Computed values

Crystal, Case, Functional, Remark, q_Bader of the reacting Cu atom at the transition state [e], q_Bader of the reacting C atom at the transition state [e], q_Bader of the reacting H atom at the transition state [e]
clean Cu(100) surface, "reaction Hf(NMe2)4 → C8H23HfN4* + H* (by C-H scission; Hf(NMe2)4 = tetrakis(dimethylamido)hafnium) at a full inhibitor layer of butanethiol (bound by BuSH → C4H9S* + ½ H2; 5.9 per nm²), less one molecule per cell,, 1.01 nm² surface unit cell", r²SCAN+rVV10, the reference layer relaxed to a lower form, 0.19, 0.49, -0.31